Computed values

monoclinic Pt₂TeSe₃ (space group P2/m) was studied in PBE+D3(BJ), where its energy of formation equals -0.4 eV per atom.

Within PBE+D3(BJ), a neutral Se antisite on the Te site (next to 3 Ga) in trigonal InGaSeTe (space group P3m1) (32 atoms per supercell, pure elements as reference) is found to have a defect formation energy of -0.4 eV.

Within r²SCAN, monoclinic Nb₂AsP (space group Cm) is found to have a density of states within about 0.4 eV of the Fermi level of 0.256 states/eV per atom.

monoclinic In₃Al₂P₄As (space group Cm) was studied in revPBE+D3(BJ), where its calculated widest gap near the Fermi level equals 1.173 eV and its calculated gap between filled and empty levels equals 1.173 eV.